Calculated properties

Q: What does DFT-HSE06 give for a Si vacancy with added 2 H near the interface of Si₂N₂O on Si(001) (3.5 Å on the silicon side of interface no. 1) (remark: one site in one model; includes a wider rearrangement of the stack; a broken-symmetry spin state; not checked against measurements)?
A: The binding energy (positive if bound) relative to 2 separate atoms of interstitial H 8.4 Å into the Si (Fermi level at the CBM of Si) is 4.74 eV.